Computed values

rocksalt ScBi (No. 225) was studied in r2SCAN+rVV10, where its interband ε2 (0.5 eV) equals 7.8, its interband ε2 (0.75 eV) equals 6.3, its interband ε2 (1 eV) equals 14, its interband ε2 (1.25 eV) equals 17, its interband ε2 (1.5 eV) equals 19 and its interband ε2 (2 eV) equals 18.
Within r²SCAN, Y3IrGa5 (No. 189) is found to have an interband ε2 (3 eV) of 18 and an interband ε2 (5 eV) of 10.
ZrPt2Ag (No. 123) was studied in r²SCAN, where its interband ε2 (3 eV) equals 15 and its interband ε2 (5 eV) equals 13.
Within r²SCAN, VMo2Ir3 (No. 47) is found to have an interband ε2 (0.5 eV) of 52, an interband ε2 (0.75 eV) of 28, an interband ε2 (1 eV) of 35, an interband ε2 (1.25 eV) of 38, an interband ε2 (1.5 eV) of 34 and an interband ε2 (2 eV) of 35.
Within r²SCAN, Fe5B2P (No. 140) is found to have an interband ε2 (0.5 eV) of 79, an interband ε2 (0.75 eV) of 54, an interband ε2 (1 eV) of 41, an interband ε2 (1.25 eV) of 27, an interband ε2 (1.5 eV) of 23 and an interband ε2 (2 eV) of 17.
Within r²SCAN, Mg2PtAu4 (I4/mmm) is found to have an interband ε2 (3 eV) of 12 and an interband ε2 (5 eV) of 5.2.
Within r²SCAN, Ti2Rh5Ir (Pbam) is found to have an interband ε2 (3 eV) of 29 and an interband ε2 (5 eV) of 6.7.
Within r²SCAN, LaYMg2 (No. 123) is found to have an interband ε2 (0.5 eV) of 54, an interband ε2 (0.75 eV) of 35, an interband ε2 (1 eV) of 37, an interband ε2 (1.25 eV) of 30, an interband ε2 (1.5 eV) of 28 and an interband ε2 (2 eV) of 17.